Crystal, Space group, System, Theory, Result
CuRh2Zr, P4/mmm, -, rev-vdW-DF2, lowest q = 0 optical phonon frequency ν_opt (minus sign if imaginary) 137.8 cm^-1
MgScAu2, P4/mmm, -, PET-MAD-S 1.6 (machine-learned potential), lowest q = 0 optical phonon frequency ν_opt (minus sign if imaginary) 57.41 cm^-1
AlGa5P4As2, P3m1, under uniaxial strain of -2% in the [11-20] direction, GFN1-xTB (tight binding), lowest q = 0 optical phonon frequency ν_opt (minus sign if imaginary) 32.82 cm^-1
RhNaCs2Cl6, Fm-3m, -, DFT-PBEsol, lowest q = 0 optical phonon frequency ν_opt (minus sign if imaginary) 50.88 cm^-1; birefringence n∥ − n⊥ relative to the optic axis 0.000